Computed values

Formula	Space group	Case	Functional	Remark	Theoretical band gap [eV]	observed
NaO3I	R3m	-	GGA-PBEsol	-	1.36	-
FeMnPtTi	Pmmm	uniaxial strain ∥ [001]: +1.2%	MVS	doubtful	0.00	-
InP<sub>7</sub>Sc<sub>4</sub>Y<sub>2</sub>	R-3m	at 4.5 gigapascals	r2SCAN meta-GGA	-	0.00	-
NpSn<sub>3</sub>	Pm-3m	+4.5% biaxial strain in (001), no Poisson relaxation	DFT-LDA	-	0.00	unstrained NpSn3 (Pm-3m): band gap 0 eV (a metal, no gap)
NbO<sub>4</sub>V	Cmmm	-	GGA-PBEsol	-	0.00	-
anti-Ruddlesden–Popper Ca4As2O	I4/mmm	-	DD-r2SCANH	-	2.20	-
Br<sub>2</sub>P	P-1	-	PBE0	-	3.66	-
S<sub>3</sub>Se<sub>5</sub>W<sub>4</sub>	Pm	+1.6% biaxial strain in (001), no Poisson relaxation	rev-vdW-DF2	-	0.85	-